First-principles data

wurtzite GaN [P63mc], Fe on Ga's site next to a vacancy of N, charge +2, spin 2, about Cs symmetry, nucleus: Ga with 4 N at 1.93 to 1.96 Å, 3.21 Å from the atom with the most spin, mean of 2 alike by HSE (remark: the isotropic part lacks core polarization) => ⁶⁹Ga isotropic hyperfine coupling 14.1 MHz, Ga-69 dipolar hyperfine constant A<sub>dip</sub> (A∥ = A<sub>iso</sub> + 2A_dip) 1.29 MHz